Calculations on a surface Cu atom (bonded to 9 Cu, and to Al of the adsorbate; 0.1 Å below the adsorbate-free surface's top heavy atom) beside intact adsorbed AlMeCl2 on clean Cu(111) (coverage 1.14 per nm²) with RPBE ΔSCF on r²SCAN+rVV10 geometries (remark: its lab check passed, but had no case like this) yield a core-level Cu 2p3/2 binding energy (from the Fermi level, calibrated to one measured line) of 932.95 eV and a core-level Cu 2p3/2 binding-energy shift (relative to the substrate's own line) of 0.14 eV.